r2SCAN run on low-density amorphous InGaZnO4 (5.53 g/cm³), O atom (bonded to 2 In, 1 Ga and 1 Zn; 2.46 Å from the defect) at an O vacancy holding two H (charge 0; as two H on metals; the missing O was bonded to 4 In; nearest metals In at 2.1 Å, In at 2.3 Å, In at 2.3 Å, In at 2.5 Å and Zn at 3.5 Å) (remark: not checked against measurements; a learned potential made the glass; the structure isn't a minimum in HSE06; with the core hole its sign may differ) finished: initial-state O 1s core-level binding energy shift relative to the O average in the defect-free film = 0.28 eV, initial-state oxygen 1s core-electron binding energy minus that of the same atom without the defect = -0.22 eV
transition-state theory on HSE06-D3(BJ)//r2SCAN+rVV10 run on methylated amorphous SiO2 (a model of SiOCH), with 2.8 Si-CH3 and 1.4 OH per nm², reaction O-H* + SiH3Me → O-SiH2Me* + H2 (SiH3Me = methylsilane), 1.45 nm² cell, gas at 10 Pa (remark: r2SCAN+rVV10 missed its lab check on sticking probabilities; one patch of a glass that a learned potential made; the slab may have a lower form) finished: log10 of the net rate per site in s⁻¹ at 150 °C, for this reaction in the absence of competing ones = -13.1, log10 of the net rate per site in s⁻¹ at 250 °C, for this reaction in the absence of competing ones = -10.5, log10 of the net rate per site in s⁻¹ at 350 °C, for this reaction in the absence of competing ones = -8.7, log10 of the net rate per site in s⁻¹ at 450 °C, for this reaction in the absence of competing ones = -7.3
scalar-relativistic r2SCAN run on Ni + La system (two neutral atoms in free space), lowest-energy state found, with respect to the isolated atoms (remark: not checked against measurements; r2SCAN's free La atom has a configuration that isn't the lowest in CCSD(T)) finished: two-body interaction energy at 1.6 Å separation = 2.853 eV, two-body interaction energy at 1.8 Å separation = -1.769 eV, two-body interaction energy at 2 Å separation = -3.284 eV
LAK run on F replacing O in the TaN(001) / a-SiO2 / TaN(001) stack with 4.0 O atoms per nm² in excess, d = 2.5 Å from the electrode's outermost plane, interface 1, 1 Si + 1 Ta coordination, 8.0×10¹³ cm^-2 (remark: one site in one model; not checked against measurements) finished: defect formation energy at the electrode Fermi level, referenced to F2 and O2 molecules = 0.39 eV
ωB97X-D3(BJ) run on gaseous ZnEt(nPr), name: ethyl(propyl)zinc finished: charge on the Zn atom from Hirshfeld population analysis (HPA) = 0.47 e, Hirshfeld (stockholder) charge of the coordinated ethyl group = -0.24 e, Hirshfeld charge on the propyl ligand = -0.23 e
RPBE//r2SCAN+rVV10 run on GaN(10-10) surface terminated by one NH2 per top-layer Ga and one H per top-layer N, reaction N-GaMe2* + H → N-GaMe* + CH4 (ligand's removal by a hydrogen atom; following N-H* + GaMe3 → N-GaMe2* + CH4; the grafted Ga is bonded to one N and one NH2 of the surface), 0.99 nm² slab cell (remark: not checked against measurements) finished: reaction energy with both reactants and products at infinite separation = -2.10 eV, reaction energy ΔE, separated reactants → separated products, at the most favorable site found = -2.12 eV, reaction energy ΔE, separated reactants → adsorbed products (before desorption) = -1.88 eV, ΔE_des of the gaseous product = -0.23 eV
r2SCAN on r2SCAN+rVV10 geometries run on bare (001) surface of C54-TiSi2, Mo atom (bonded to 6 F, and to 2 Si of the surface) of intact adsorbed MoF6, coverage = 0.64/nm2 (remark: the thin slab distorts; the surface is metastable, as it has a lower form; partly dissociated, with a bond stretched by over 18%; at best metastable, as a reacted form is lower; a bond of the surface opens) finished: net Bader charge of the molybdenum atom in the ground state = 1.72 e, final-state Bader charge of Mo, including the core-hole charge = 1.36 e, increase in the adsorbate's Bader electron population with the core hole (an overestimate of the charge transfer) = 1.22
r2SCAN+rVV10 run on scandium-doped wurtzite AlN (25% of cation sites), +1% biaxially strained (0001) film, disorder represented by a single Al36Sc12N48 SQS, concerted polarization flip through the flat-layered hexagonal structure (remark: not checked against measurements) finished: switching barrier E_b = 215.5 meV per formula unit, energy of the switched state relative to the initial state, with the dopant sites unchanged = 3.9 meV per formula unit
r2SCAN run on hcp Ru(10-10) after random deposition of 7.6 F atoms per nm² and a subsequent anneal, mean of 2 samples, cut with its top layer 0.78 Å above the next, 92 Å² surface cell finished: avg. Ru-F bond length, deposit–substrate = 2.14 angstrom
PBEsol run on polar orthorhombic Hf0.5Zr0.5O2 whose cation sites are 6.25% La and 6.25% Ga, with 3.12% of the O sites vacant to compensate, stress-free cell, one SQS of composition Hf14Zr14La2Ga2O62, uniform +P to -P reversal, polar ↔ spacer layers (remark: not checked against measurements) finished: switching barrier E_b = 24.4 meV per formula unit, energy of the switched state relative to the initial state, with the dopant sites unchanged = 10.1 meV per formula unit, c-axis spontaneous polarization, half the polarization change on switching = 43.4 μC/cm2
r2SCAN run on Zr at the coincidence interface of Cu(111) with Ti-terminated TiN(111), one solute atom per 0.66 nm², matched at 4:3 surface cells, rotated by 30°, TiN strained by -2.4% and -2.4% (remark: this method missed its lab check; an idealized interface, with no sites tried inside the TiN; the conductor would break within itself first) finished: change in ideal work of separation per segregant atom, Rice-Wang thermodynamic model, segregant on the TiN fracture surface (negative if embrittling) = 0.32 eV, change in ideal work of separation per unit area on solute segregation, solute remaining on the TiN surface = 0.08 J m-2
r2SCAN run on an extra K atom in amorphous silicon oxycarbide with 9% C and no H, charge +1, mean over cells (remark: the glass is a bond-switching model) finished: Bader charge on the potassium (K) atom at the migration transition state = 0.94 e, total magnetization at the diffusion saddle point = 0 μ_B, nearest-neighbour distance of K at the migration saddle point = 2.85 angstrom, E_strain of the glass (transition state of migration) = 0.21 eV
LAK on r2SCAN geometries run on In-Ga-Zn oxide (amorphous, 3:1:2 metal atomic ratio), Ga atom (bonded to 4 O; 2.72 Å from the defect) at interstitial H (charge +1; as a hydroxyl; nearest metals Ga at 2.7 Å, In at 2.8 Å, In at 2.8 Å, In at 2.8 Å and Zn at 2.9 Å) (remark: such values missed their lab check; a learned potential made the glass; includes a lasting rearrangement of the glass) finished: ⁷¹Ga QCC (C_Q) = -14.0 MHz
PBEsol run on ε-TiH2 (I4/mmm), r2SCAN structure finished: Sharvin conductance per unit area through the (001) plane = 0.524 ×10¹⁵ S/m², Sharvin conductance per unit area through the (100) plane = 0.509 ×10¹⁵ S/m², Sharvin conductance per unit area through the (110) plane = 0.487 ×10¹⁵ S/m², Sharvin conductance per unit area through the (101) plane = 0.515 ×10¹⁵ S/m², Sharvin conductance per unit area through the (111) plane = 0.508 ×10¹⁵ S/m²
ωB97M-V//PBE0-D3(BJ) run on gas-phase reaction Ge(NEt2)2 → Ge(NHEt)(NEt2) + C2H4 (remark: not checked against measurements) finished: reaction enthalpy at 298 K = 56.0 kJ/mol, ΔG_r at 298 K and 1 bar = 4 kJ/mol, ΔG_r at 500 K and 1 bar = -32 kJ/mol, ΔG_r at 700 K and 1 bar = -67 kJ/mol
B2GP-PLYP-D3(BJ)//ωB97X-D3(BJ) run on IrHCl2⁺ formation from gas-phase IrHCl3 (e⁻ + IrHCl3 → IrHCl2⁺ + Cl + 2e⁻) (remark: not checked against measurements) finished: 0 K thermochemical threshold energy = 12.06 eV